First-principles data

| Compound | Case | Functional | Remark | Binding energy Eb of the oxygen 1s level with respect to the vacuum level of the surface without adsorbates (calibrated to one measured line) [eV] | O 1s BE shift from the substrate signal [eV] |
|---|---|---|---|---|---|
| amorphous SiO2 with a surface Si-CH3 density of 4.1 nm⁻² | O atom (in O2; bonded to O, and to C of the surface) of reacted O3 (split into CH3O (with CH3 from the slab, with no bond to the surface) and O2 (on C and Si)), coverage 0.69 per nm² | PBEsol ΔSCF on r²SCAN+rVV10 geometries | its lab check passed, but had no case like this; one small patch, and a learned potential made the glass; other products may be lower; less sure, as electrons probably drifted into a level that the hole pulls down | 538.69 | 1.39 |